Calculated properties

Calculations on Cl bound to the V vacancy in AlV$_2$C (#194) (3-fold V-coordinated Cl, one Al atom transferred from the Al to the V sublattice) with r2SCAN yield a minimum Cl-V distance of 2.29 Å and a Cl offset from the closest perfect-lattice Al position (a vacancy) of 0.56 Å.